Q: What does r²SCAN with HSE06 band edges give for Mo-site Nb in β-RbNdMo2O8 (under the most favorable growth conditions for the defect)?
A: The E_f(q = 0, EF = E_VBM) is 2.39 eV and the E_f(q = -1, EF = E_VBM) is 3.85 eV.

Task: estimate the r²SCAN with HSE06 band edges result for Li on Sr's site in SrNb2O6 (P21/c) (in the growth that favours it most).
Answer: E_f(q = +2, EF = E_VBM) -0.06 eV

Task: estimate the r²SCAN with HSE06 band edges result for La on Ba's site in BaZn2(PO4)2 (P21/c) (in the growth that favours it most) (remark: further charges may be stable).
Answer: E_f(q = +1, EF = E_VBM) -2.84 eV

Q: What does r²SCAN with HSE06 band edges give for F on O's site in Cd5OS4 (I-4m2) (in the growth that favours it most) (remark: further charges may be stable)?
A: The E_f(q = 0, EF = E_VBM) is 0.02 eV.

Task: estimate the r²SCAN with HSE06 band edges result for Ti on Nb's site in BaNbSbO6 (P-31c) (in the growth that favours it most).
Answer: E_f(q = 0, EF = E_VBM) 1.29 eV and E_f(q = -1, EF = E_VBM) 2.96 eV

Q: What does r²SCAN with HSE06 band edges give for O-site F in Ba(OH)Br (Pnma) (under the most favorable growth conditions for the defect)?
A: The E_f(q = +1, EF = E_VBM) is -0.92 eV.

Task: estimate the r²SCAN with HSE06 band edges result for Hf-site Sc in polar orthorhombic HfO2 (Pca2_1) (under the most favorable growth conditions for the defect).
Answer: E_f(q = +1, EF = E_VBM) 0.81 eV, E_f(q = 0, EF = E_VBM) 1.60 eV and E_f(q = -1, EF = E_VBM) 2.53 eV

Task: estimate the r²SCAN with HSE06 band edges result for K on Ba's site in BaSr2O3 (Immm) (in the growth that favours it most).
Answer: E_f(q = 0, EF = E_VBM) 0.55 eV and E_f(q = -1, EF = E_VBM) 1.21 eV

Q: What does r²SCAN with HSE06 band edges give for Bi on Ba's site in Ba2BiSbO6 (C2/m) (in the growth that favours it most) (remark: further charges may be stable)?
A: The E_f(q = +1, EF = E_VBM) is -0.39 eV.

Q: What does r²SCAN with HSE06 band edges give for Ba-site Y in Ba2LaBiO6 (C2/m) (under the most favorable growth conditions for the defect)?
A: The E_f(q = +1, EF = E_VBM) is -0.23 eV.

Task: estimate the r²SCAN with HSE06 band edges result for a Hf interstitial in HfSnO4 (Cmmm) (under the most favorable growth conditions for the defect) (remark: further charges may be stable).
Answer: E_f(q = +4, EF = E_VBM) -6.10 eV

Q: What does r²SCAN+rVV10 with HSE06 band edges give for Te-site Sn in Te2SO7 (Pmn2_1) (under the most favorable growth conditions for the defect) (remark: further charges may be stable)?
A: The E_f(q = 0, EF = E_VBM) is 0.76 eV.

Q: What does r²SCAN with HSE06 band edges give for O-site F in K4Nb8SiO18(PO4)4 (P-4m2) (2g (0, 0.5, 0.75), in the defect's most favourable growth limit) (remark: further charges may be stable; By its imaginary polar vibration the perfect crystal would distort at 0 K, and these numbers are for the undistorted form)?
A: The E_f(q = 0, EF = E_VBM) is 0.19 eV.

Task: estimate the r²SCAN with HSE06 band edges result for Ba on Zr's site in BaZrO3 (I4/mcm) (in the growth that favours it most).
Answer: E_f(q = +1, EF = E_VBM) 4.47 eV, E_f(q = 0, EF = E_VBM) 4.35 eV and E_f(q = -2, EF = E_VBM) 7.25 eV

Task: estimate the r²SCAN with HSE06 band edges result for Mn on Ga's site in wurtzite GaP (P63mc) (in the growth that favours it most).
Answer: E_f(q = 0, EF = E_VBM) 1.39 eV

Q: What does r²SCAN with HSE06 band edges give for O-site Cl in tetragonal SrTiO3 (lattice site 4a (0 0 0.25), growth environment most favourable for its incorporation) (remark: further charges may be stable; By its imaginary polar vibration the perfect crystal would distort at 0 K, and these numbers are for the undistorted form)?
A: The E_f(q = +1, EF = E_VBM) is -0.89 eV.

Q: What does r²SCAN with HSE06 band edges give for Nb on Zr's site in ZrO2 (Pca21) (in the growth that favours it most)?
A: The E_f(q = +1, EF = E_VBM) is -3.43 eV, the E_f(q = 0, EF = E_VBM) is 0.57 eV and the E_f(q = -1, EF = E_VBM) is 4.93 eV.

Q: What does r²SCAN with HSE06 band edges give for Zn-site Al in Zn4V2O9 (P2_1) (lattice site 2a (0.28 0.7 0.39), growth environment most favourable for its incorporation) (remark: further charges may be stable)?
A: The E_f(q = 0, EF = E_VBM) is 0.82 eV.

Q: What does r²SCAN with HSE06 band edges give for N on O's site in MgGe2O5 (P-1) (site 2i at 0.41 0.2 0.0, in the growth that favours it most)?
A: The E_f(q = +2, EF = E_VBM) is -0.16 eV.

Task: estimate the r²SCAN with HSE06 band edges result for O-site Cl in monoclinic WO3 (P2_1/c) (4e site at (0.22, 0.04, 0.51), most favorable growth conditions for the defect) (remark: further charges may be stable).
Answer: E_f(q = 0, EF = E_VBM) 1.25 eV

Q: What does r²SCAN with HSE06 band edges give for an In-on-Al antisite in In3AlN4 (Cm) (in equilibrium with the host's decomposition products) (remark: Its formation energy is below zero at every Fermi level, so either the crystal takes up this defect in bulk, or a competing phase that would limit it isn't listed)?
A: The E_f(q = 0, EF = E_VBM) is -0.63 eV.

Q: What does r²SCAN with HSE06 band edges give for O-site Cl in NbO2 (P2_1/c) (4e site at (0.4, 0.2, 0.61), most favorable growth conditions for the defect)?
A: The E_f(q = +1, EF = E_VBM) is 1.13 eV.

Task: estimate the r²SCAN with HSE06 band edges result for O-site S in ZnC2O4 (P2_1/c) (4e site at (0.2, 0.2, 0.82), most favorable growth conditions for the defect) (remark: further charges may be stable).
Answer: E_f(q = +1, EF = E_VBM) 0.30 eV

Task: estimate the r²SCAN with HSE06 band edges result for the O vacancy in Hf3O3N2 (Cmcm) (at (0, 0.04, 0.12), Wyckoff 8f, defect E_form minimized over allowed chemical potentials) (remark: further charges may be stable).
Answer: E_f(q = +2, EF = E_VBM) -2.69 eV, E_f(q = +1, EF = E_VBM) -0.58 eV, E_f(q = 0, EF = E_VBM) 2.15 eV and E_f(q = -1, EF = E_VBM) 6.29 eV

Task: estimate the r²SCAN with HSE06 band edges result for Ti-site Co in NaNdTiO4 (P4/nmm) (under the most favorable growth conditions for the defect) (remark: further charges may be stable; The perfect crystal gains by a distortion that a defect or a carrier set off in another calculation, so it is probably unstable at 0 K, and these numbers are for the undistorted form).
Answer: E_f(q = +1, EF = E_VBM) -0.31 eV

Q: What does r²SCAN with HSE06 band edges give for interstitial W in Lu2WO6 (P212121) (in the growth that favours it most) (remark: further charges may be stable; From another starting structure this defect rearranged the whole cell, so a lower form exists, its energies are upper limits, and its levels may be wrong)?
A: The E_f(q = +6, EF = E_VBM) is -14.43 eV, the E_f(q = +5, EF = E_VBM) is -12.06 eV, the E_f(q = +4, EF = E_VBM) is -9.10 eV, the E_f(q = +3, EF = E_VBM) is -5.81 eV, the E_f(q = +2, EF = E_VBM) is -3.25 eV and the E_f(q = +1, EF = E_VBM) is 0.23 eV.

Q: What does r²SCAN with HSE06 band edges give for Ti-site Nb in cubic Zn2Ti3O8 (under the most favorable growth conditions for the defect) (remark: further charges may be stable)?
A: The E_f(q = +1, EF = E_VBM) is -3.43 eV and the E_f(q = 0, EF = E_VBM) is 0.75 eV.

Q: What does r²SCAN with HSE06 band edges give for a Ba interstitial in BaGe4O9 (P321) (under the most favorable growth conditions for the defect) (remark: The perfect crystal gains by a distortion that a defect or a carrier set off in another calculation, so it is probably unstable at 0 K, and these numbers are for the undistorted form)?
A: The E_f(q = +2, EF = E_VBM) is -3.77 eV.

Q: What does r²SCAN with HSE06 band edges give for O-site Cl in RbYO2 (R-3m) (under the most favorable growth conditions for the defect) (remark: further charges may be stable)?
A: The E_f(q = +1, EF = E_VBM) is -1.06 eV.

Q: What does r²SCAN with HSE06 band edges give for Zr-site Gd in zircon-type ZrSiO4 (under the most favorable growth conditions for the defect) (remark: further charges may be stable)?
A: The E_f(q = +1, EF = E_VBM) is 2.55 eV, the E_f(q = 0, EF = E_VBM) is 2.36 eV and the E_f(q = -1, EF = E_VBM) is 3.16 eV.

Q: What does r²SCAN with HSE06 band edges give for Bi-site Eu in Sr2Bi2O2S3 (C2/m) (under the most favorable growth conditions for the defect)?
A: The E_f(q = 0, EF = E_VBM) is 0.71 eV.

Task: estimate the r²SCAN with HSE06 band edges result for F vacancy in rhombohedral YOF (R-3m) (in the growth that favours it most) (remark: further charges may be stable).
Answer: E_f(q = 0, EF = E_VBM) 0.60 eV